DFT results

With rev-vdW-DF2, we obtain for a Pb2PdCl6(001) slab in P21/c (slab thickness = 12.1 Å) a calculated VBM–CBM gap of 1.49 eV.
Calculations on WCo7Rh in Imm2 with PBEsol yield a calculated VBM–CBM gap of 0.00 eV.